Simulation summary

RuPtNi2Si4 (Pm) | WC | density of states N(E) averaged over approximately E_F ± 0.2 eV: 0.363 states/eV per atom
tungsten ditelluride, 2D sheet, in-plane ε_xx = ε_yy = -1.5% | PBEsol | work function Φ: 4.31 eV
AgCu₂Ga (P4/mmm), +1% isotropic strain within the (001) plane | MACE-MPA-0 (machine-learned potential) (remark: doubtful: it relaxed to a cell whose proportions differ from the given one's by over 8%) | energy difference ΔE with respect to the unstrained lattice: 0.408 meV atom⁻¹ | mean in-plane stress (negative in compression): 0.474 GPa
Na₆Co₂O₅ (P4₂/mnm) | r2SCAN | magnetization M: 0.00 μB/atom